Simulation summary

rev-vdW-DF2 predicts that monoclinic C2 Ge1 O4 (C2/c, No. 15) has a hole eff. mass (directional harmonic avg.) of 1.779 m₀.
DFT (PBEsol) gives Zr3Sb2O3 (Cmcm) a ΔEf of -1.76 eV per atom.